{"formula": "Ti6SnBi2", "sg": "P-62m", "xc": "PET-OMat-S (machine-learned potential)", "elastic constant C44 [GPa]": 40.05, "Poisson's ratio (Hill average)": 0.385, "longitudinal speed of sound in a polycrystal [km/s]": 4.173, "transverse speed of sound in a polycrystal [km/s]": 1.804, "elastic Debye temperature [K]": 223.4}
{"formula": "HfFeCoIn", "sg": "F-43m", "xc": "GGA-PBEsol", "elastic constant C44 [GPa]": 111.0, "Poisson's ratio (Hill average)": 0.267, "longitudinal speed of sound in a polycrystal [km/s]": 5.228, "transverse speed of sound in a polycrystal [km/s]": 2.946, "elastic Debye temperature [K]": 399.9}